Simulation summary

BEEF-vdW predicts that NbTa5Mo6 (Immm) (at 6 GPa) has a density of states within about 0.4 eV of the Fermi energy of 0.720 states/eV per atom. MACE-MPA-0 (machine-learned potential) predicts that MgGa₂GeO₆ (R3̄) has a formation enthalpy of -2.09 eV/atom. DFT-r2SCAN gives K₄NiO₄ (C2/m) (spins alternating (001) planes) a largest single-site spin moment (m_max) of 0.966 Bohr magnetons and an energy with respect to the ferromagnetically initialized state of 0.40 meV per Ni atom. MEAM (force field) gives Mg2Y3 (P4/mmm) a G_VRH of 21.26 GPa, a Hill-averaged Young's modulus of 55.04 GPa, a single-crystal elastic constant C11 of 66.24 GPa, a single-crystal elastic constant C12 of 33.11 GPa, a single-crystal elastic constant C13 of 37.00 GPa and a single-crystal elastic constant C33 of 55.79 GPa. DFT-PBEsol predicts that CrAlF6 (Fm-3m) (on the lattice of MoAlF6) has a magnetic moment of 0.38 Bohr magnetons per atom. rev-vdW-DF2 predicts that WHf₂SSe₅ (Cm) has a calculated E_gap of 0.00 eV. r²SCAN+D3(BJ) gives Mo₃S₄Se₂ (Cm) (at 2 GPa) a volume per atom of 18.0 Å^3/atom. DFT-r2SCAN predicts that NiAs-type IrSn (P6₃/mmc) has an a-axis lattice constant of 3.997 Å, a unit-cell edge length c of 5.636 Å, a calculated density of 13.24 g/cm3, an average nearest-neighbour interatomic distance of 2.704 Å and a shortest Ir–X distance (X any atom) of 2.704 Å. When it is measured, a = 3.988, c = 5.567 Å (NiAs type).